DFT results

## monoclinic In2Ga4Te3Se3 (Cm, No. 8), freestanding sheet, 1L
HSE06+D3(BJ) results
remark: doubtful
electron affinity: 3.68 eV